DFT results

[r2SCAN+rVV10] CdGa₄Sb₄Se (R3m, No. 160), (112̄0)-oriented surface, CdGa₄Sb₄Se-terminated, with CdGa₄Sb₄Se beneath: direction-averaged surface stress (tensile positive) = 0.4 N/m
[r2SCAN with HSE06 band edges] SrZn₂As₂ (P3̄m1, No. 164), As vacancy (remark: further charges may be stable): unpaired electron number in the q = +1 state = 0.00, unpaired electron number in the q = -1 state = 0.00, unpaired electron number in the q = -2 state = 1
[r2SCAN+rVV10] LiGaBr₄ (P2₁/c, No. 14), (133̄)-oriented surface, terminated by 0.5 Br (out of LiGaBr₄), with a half-occupied layer of LiGaBr₄, LiGaBr₃.₅ (out of LiGaBr₄) and LiGaBr₄ beneath, from the bulk band edges: ionisation energy = 7.47 eV
[r2SCAN meta-GGA] CaSn₂O₅ (P1̄, No. 2), (001)-oriented surface, O-terminated, with Sn beneath, from the bulk band edges: ionisation energy = 7.93 eV